## Zn2CdBe2S5 (R3m), +1% biaxial strain in the (11-20) plane
M06-SX results
calculated direct gap E_g,dir: 3.265 eV

## Mg5CaP4 (P-3m1), +2.4% biaxial strain in the (0001) plane, other dimensions held
SevenNet-l3i5+D3(BJ) (machine-learned potential) results
remark: without LO-TO splitting
highest phonon wavenumber at q = 0 (without LO–TO splitting): 290 cm-1

## RbMgAgTe2 (I-4m2)
DFT (PBEsol) results
electron effective mass m*: 0.16 mₑ

## TiVGe4 (F222)
PET-OMAD-S (machine-learned potential) results
formation energy from the elements: -0.38 eV atom⁻¹

## ZnInAlS4 (I-4), +3% biaxial strain in the (100) plane, other dimensions held
DD-RSH-CAM results
calculated energy gap: 3.71 eV

## LaKCs2I6 (Fm-3m)
PBE0 results
calculated energy gap: 5.17 eV

## ZrTiGe (Ima2), on the lattice of TiNbGe
r2SCAN meta-GGA results
avg. NN distance r_NN: 2.633 Å
mean distance d_avg of the 5 nearest atoms from the Zr site: 2.699 Å

## Ga2CuLiSe4 (I-42m), +0.5% uniaxial strain along [100]
DSH results
calculated energy gap: 2.13 eV

## GaRu2Cr (Fm-3m)
r²SCAN-L results
electronic density of states near the Fermi level (within about 0.2 eV): 1.049 states/eV per atom
⟨v_F⟩: 1.786 10⁵ m/s
spin polarization near the Fermi level: 76.74 %
maximum local spin moment: 1.578 μB

## Ti3NiPd2Ge3 (Amm2)
DFT-LDA results
formation energy from the elements: -0.75 eV atom⁻¹

## Li2RbSeCl (I4mm)
LAK results
calculated direct gap E_g,dir: 3.617 eV

## Ga4In2AsP3Sb2 (C2)
HSE06 hybrid DFT results
formation energy from the elements: -0.31 eV atom⁻¹

## SnPdLuLi (F-43m)
HSE06 hybrid DFT results
calculated energy gap: 0.45 eV

## Cu (Fm-3m), -2% uniaxial strain along [001]
MEAM (force field) results
strain energy E_s: 1.046 meV atom⁻¹
uniaxial stress (tension positive): -1.380 GPa

## Al4PAs2Sb (I-4)
SevenNet-0+D3(BJ) (machine-learned potential) results
B_0: 76 GPa

## Mg3BN3 (P4/mmm)
optB88-vdW results
remark: doubtful: the gap is so narrow that the bands may be inverted
hole effective mass (harmonic mean over directions): 0.823 mₑ

## GeCu (P63/mmc)
r2SCAN meta-GGA results
V/N: 15.2 Å^3/atom

## Bi2FeBa3O9 (P-3m1)
AM05 results
net magnetic moment μ: 0.28 Bohr magnetons per atom

## PtSnSb (Pmn21)
r2SCAN meta-GGA results
density: 10.24 g/cm3
avg. NN distance r_NN: 2.672 Å
lattice parameter a: 3.813 Å
lattice parameter b: 5.509 Å
cell parameter along the c axis: 6.726 Å
mean distance d_avg of the 6 nearest atoms from the Pt site: 2.683 Å

## Cu2Hf (P6/mmm)
DFT (PBEsol) results
electronic density of states near the Fermi level (within about 0.2 eV): 0.480 states/eV per atom
⟨v_F⟩: 4.526 10⁵ m/s

## Li2Tl2STe3 (C2), -1% biaxial strain in the (001) plane
HSE06 hybrid DFT results
V/N: 30.8 Å^3/atom

## Sn2HfSiO8 (C2/m)
AM05 results
electron effective mass m*: 0.31 mₑ

## InSnSb2 (Cmmm)
PET-MAD-S 1.6 (machine-learned potential) results
formation energy from the elements: 0.04 eV atom⁻¹

## V2InAlO8 (C2/m)
DFT (PBEsol) results
V/N: 12.1 Å^3/atom

## InKSiGeO6 (C2)
r2SCAN meta-GGA results
highest Γ-point phonon frequency of the simulation cell: 987.1 cm-1
mixing enthalpy with respect to C2/c KInGe2O6 and C2/c KInSi2O6: 3.998 meV atom⁻¹

## AuGa4AlSb6 (P3m1)
PET-OMAD-S (machine-learned potential) results
B_0: 50 GPa

## ScClIBr (C2)
HSE06+D3 results
V/N: 34.3 Å^3/atom

## W4Zn3CdO16 (P2)
PET-OMAD-S+D3(BJ) (machine-learned potential) results
B_0: 153 GPa

## zincblende CdO
r²SCAN0 results
calculated energy gap: 1.88 eV
expt.: CdO (phase not stated): optical gap 2.1 eV (table mostly from optical gaps)

## VNbMgO2F8 (Cm), +3.6% uniaxial strain along [100], other dimensions held
rVV10 results
strain energy E_s: 2.975 meV atom⁻¹
uniaxial stress (tension positive): 1.715 GPa

## chalcopyrite ZnGeAs2 (I-42d), +3.6% biaxial strain in the (110) plane, other dimensions held
DFT (PBEsol) results
lowest optical-branch frequency at the BZ center (negative for an imaginary mode): 72.10 cm-1

## Si2Ge3C (Imm2), +0.5% biaxial strain in the (001) plane
MS-B86bl results
calculated energy gap: 0.00 eV